2H-WSe₂, Pt_W / hybrid DFT (HSE06) / distance between Pt and its nearest neighbor Se in the -2 charge state: 2.41 Å / off-center displacement of Pt (charge state -2): 0.73 Å